## layered hexagonal (held flat) GaN with Be on 12.5% of the cation sites and Si on 12.5% of the cation sites, stress-free, one quasi-random Ga36Be6Si6N48 cell
HSE06 on r2SCAN+rVV10 geometries results
remark: not checked against measurements
valence-band maximum relative to that of the wurtzite phase, aligned at the anions: 0.45 eV
CBM relative to wurtzite CBM (aligned at the anions): -0.09 eV

## oxygen interfacial diffusion at the coincidence-lattice interface of Ir(111) against N-terminated WC-type TaN(0001), matched at 16:13 surface cells, rotated by 13.9°, TaN strained by 2.7% and 2.7%
r2SCAN results
remark: this method missed its lab check; an idealized interface; metastable, as the host can rebuild around the defect; some host atoms leave their sites in the lowest form
excess energy of O on an interstitial site over the most favorable O configuration there: 0.00 eV

## clean Si(111) 2×2, adatom/rest-atom reconstructed, C atom (bonded to H and 2 C; C-C 1.36 to 1.49 Å) of intact adsorbed aniline, coverage 0.65 per nm²
r2SCAN ΔSCF on r2SCAN+rVV10 geometries results
remark: the real surface's full reconstruction is left out
C 1s core-level binding energy (CLBE, from the surface's pre-adsorption vacuum level, aligned to one measured peak): 288.35 eV

## bixbyite yttria, Zr dopant on an Y site next to an O vacancy defect, charge +1, on the Y site with 6 O at 2.25 to 2.33 Å, atom: O with 1 Zr at 2.08 Å and 3 Y at 2.33 to 2.39 Å, 2.1 Å from the defect
r2SCAN ΔSCF results
remark: such values missed their lab check
O 1s BE shift vs. pristine crystal: 0.55 eV
initial-state contribution to the O 1s core-level shift relative to the perfect crystal: 0.69 eV
core-hole screening component of the oxygen 1s XPS chemical shift vs. the defect-free crystal: -0.14 eV

## indium(III) phosphide, C dopant on a P site next to an O dopant on a P site, charge 0, Cs symmetry, local vibrational mode: the highest of 6, mainly a stretch of In-C
HSE06 at r2SCAN's lattice results
remark: the structure may be metastable in r2SCAN
harmonic wavenumber for a supercell of 64 lattice sites with single-k-point sampling: 585 cm⁻¹

## tantalum monocarbide (Fm-3m), free-standing 0.64 nm thick (111) film, 5 atomic layers, both faces Ta-terminated
r2SCAN results
relaxed interlayer spacing d_1,2 (layers numbered from the top): 1.095 Å
relaxed interlayer spacing d_2,3 (layers numbered from the top): 1.339 Å
relaxed interlayer spacing d_3,4 (layers numbered from the top): 1.339 Å

## amorphous multicomponent oxide with In, Ga and Zn cations in a mole ratio of 2:1:3, O atom (bonded to 1 In, 1 Ga and 1 Zn at 1.84 to 2.18 Å), defect-free, quenched sample 7
r2SCAN with semicore states results
remark: such values missed their lab check; a learned potential made the glass
¹⁷O NMR quadrupolar coupling parameter C_Q: -4.22 MHz

## gas-phase dissociation Cr(C2Me2)(CO)4 → Cr(C2Me2)(CO)3 + CO, C2Me2: 2-butyne
r2SCAN-D4//ωB97X-D3(BJ) results
remark: not checked against measurements; a ground state's spin is unsure
bond strength (BDE, 0 K): 1.99 eV

## zinc-blende CdTe (F-43m), Pb on Cd's site, net spin 1 μB at charge +1 and 0 μB at charge 0
r2SCAN + one-dimensional multiphonon theory with HSE06 coupling results
remark: other routes probably dominate; such values missed their lab check badly, and real capture can be far faster
direct MPE electron capture cross section at 300 K (initial charge +1): 2.4e-21 cm²

## one Cd atom on defect-free freestanding single-layer GaSe
HSE06+rVV10 on r2SCAN+rVV10 geometries results
remark: the same calculation in r2SCAN+rVV10 missed its lab check
depth of the deepest binding site below the free-atom energy (positive if bound): 0.18 eV
ΔETS for atom permeation, referenced to the gas-phase atom: 2.04 eV

## second TS in the aqueous Ge-Si bond-breaking reaction between HF and the Ge(SiH3)(OH)2-SiH3 cluster model of SiGe, 6 further explicit waters, etchant at 1 mol/L, associative path; at this point: Ge-Si breaks
B3LYP-D4/C-PCM results
Ge–Si distance to the leaving group: 3.686 Å
magnitude of the imaginary vibrational frequency: 40 cm⁻¹

## the reactant complex of the gas-phase protolysis Hf(N(CH3)2)4 + (CH3)3CNH2 → Hf((CH3)3CNH)(N(CH3)2)3 + HN(CH3)2, singlet
ωB97X-D3(BJ) results
Hf–N separation for the bond that undergoes scission in the reaction: 2.07 Å
Mayer bond index of the Hf-N bond that the reaction cleaves: 1.00
H–N separation for the bond that undergoes scission in the reaction: 1.02 Å
Mayer bond index of the H-N bond that the reaction cleaves: 0.94
r(Hf–N) for the bond made in the reaction: 2.52 Å
Mayer bond order (MBO) of the Hf–N bond created during the reaction: 0.26